{"compound": "NiSi4Ti2Zr", "space_group": "Pm", "system": "neutral V_Ni center, pure-element reservoirs, 32-atom supercell", "method": "DFT-LDA", "remark": "doubtful: it includes the strain energy of another functional's geometry", "defect formation energy [eV]": 1.3}